Computed values

[RPBE on r²SCAN geometries] Al substituting for Ir in amorphous Ir₄₅Ta₅₅, mean across local environments, one per site (remark: not checked against measurements; a learned potential made the glass; only 2 sites gave a value; sites were chosen for an easy hop of the host's atom): binding energy to a neighbouring Ir vacancy (positive if they attract) = -0.25 eV, barrier to hop into a neighbouring Ir vacancy = 0.88 eV